Calculated properties

The reaction N-H* + TaCl5 → N-TaCl4* + HCl on amorphous Si3N4 with 4.3 NH2 and 4.3 NH per nm² (1.16 nm² cell, gas at 10 Pa) was studied in transition-state theory on rev-vdW-DF2//r2SCAN+rVV10 (remark: this method missed its lab check on sticking probabilities; includes a surface proton's move; its edge-sharing tetrahedra may be unusually reactive; one patch of a glass that a learned potential made; the adsorbed by-product has given its proton to another atom; the slab has a lower form), where its common logarithm of the net per-site reaction rate in s⁻¹ at 150 °C, competition from other reactions ignored equals 2.9, its common logarithm of the net per-site reaction rate in s⁻¹ at 250 °C, competition from other reactions ignored equals 4.0, its common logarithm of the net per-site reaction rate in s⁻¹ at 350 °C, competition from other reactions ignored equals 4.0 and its common logarithm of the net per-site reaction rate in s⁻¹ at 450 °C, competition from other reactions ignored equals 3.9.
Within r2SCAN-D4/SMD//B3LYP-D4, the wet-etch reaction in which aqueous OH⁻ breaks the Ge-Ge bond of germanium modeled as a Ge(OH)$_3$-GeH$_3$ cluster (microsolvated by 3 extra waters, 1 mol/L etchant, associative route) (remark: this method missed its lab check) is found to have a ΔG(separated reactants → reactant complex) at 25 °C of 2.2 kJ mol⁻¹, a free energy of the Ge–O bond-forming transition state TS1 relative to the isolated reactants at 25 °C of 27.8 kJ mol⁻¹, a relative free energy ΔG of the adduct IM1 at 25 °C (separated reactants taken as zero) of 8.3 kJ mol⁻¹, a ΔG(TS2, Ge–Ge cleavage) vs. separated reactants at 25 °C of 61.3 kJ mol⁻¹, a free energy of intermediate 2, with the bond cleaved and a new group on the centre, relative to the isolated reactants at 25 °C of 52.0 kJ mol⁻¹ and a free energy of the H-transfer transition state TS3 relative to the isolated reactants at 25 °C of 60.7 kJ mol⁻¹.
Al on Zr's site in monoclinic ZrO2 (space group P21/c) (charge -1, atom: O with 1 Al at 2.04 Å and 3 Zr at 2.14 to 2.29 Å, 2.0 Å from the defect) was studied in r2SCAN, where its ground-state partial charge on oxygen from Bader analysis equals -1.43 e and its Δq$_{Bader}$(O) relative to the pristine bulk equals -0.07 e.
Within rev-vdW-DF2 with HSE06 band edges, calcium on the hafnium site in m-hafnium(IV) oxide (using elemental reference phases for the atomic chemical potentials) (remark: not checked against measurements) is found to have an E$_{form}$ (E$_F$ at midgap) of 3.07 eV and a preferred defect charge q with the electron chemical potential at mid-gap of -2 e.
A metal with a share of the trapped electrons at interstitial H (charge -1; with two electrons trapped on metals) in amorphous InGaZnO$_4$ quenched at 3 K/ps was studied in HSE06 on r2SCAN geometries (remark: such values missed their lab check, which had only other elements; a learned potential made the glass; some sites may ionize in a larger cell; some sites aren't minima in HSE06; most sites include a lasting rearrangement of the glass; most sites are probably less stable than at charge +1), where its average absolute ¹¹⁵In quadrupole coupling constant C_Q over 28 sites occupied by In equals 318 MHz, its lower end of the range of ¹¹⁵In C_Q magnitudes at 28 indium sites equals 112 MHz, its highest absolute value of C_Q(¹¹⁵In) across 28 sites occupied by indium equals 526 MHz, its 1σ width of the distribution of indium-115 quadrupolar coupling (C_Q) magnitudes over 28 In sites equals 98 MHz, its ¹¹⁵In C_Q magnitude (mean of the 6 sites with 3 O neighbors) equals 327 MHz and its ¹¹⁵In C_Q magnitude (mean of the 16 sites with 4 O neighbors) equals 341 MHz.
the gas-phase dissociative electron attachment e⁻ + nHexNH2 → CH3CH2CH2CH2CH2CHNH2⁻ + H (parent molecule: hexylamine) was studied in B2GP-PLYP-D3(BJ)//ωB97X-D3(BJ) (remark: not checked against measurements), where its thermochemical reaction threshold ΔE(0 K) equals 4.14 eV.
interstitial N segregated to the Al$_3$Sc(111)/α-quartz SiO$_2$(0001) interface with O termination of the SiO$_2$ (area per solute 0.87 nm², supercell with 3:4 surface cells, rotation angle 30°, in-plane strains in SiO$_2$ of 1.7% and 1.7%) was studied in r2SCAN (remark: not checked against measurements; an idealized interface, with no sites tried inside the SiO2; the partner has distorted; a lower structure may exist; the conductor would break within itself first; the fracture surfaces are metastable; the bare oxygen-rich face may have a lower form), where its surface segregation energy of an interstitial solute from bulk Al$_3$Sc onto the Al$_3$Sc fracture surface (< 0 when bound) equals -1.14 eV.
Within rev-vdW-DF2, substitutional Sb at a site 3.7 Å below the Cu(110) surface is found to have a height of the antimony atom over the uppermost atoms of the pristine surface of -3.65 Å, a Sb off-centering distance of 0.09 Å, a r(Sb–nearest Cu) of 2.61 Å, a net Bader charge of Sb of 0.16 e and a maximal displacement magnitude among host atoms of 0.25 Å.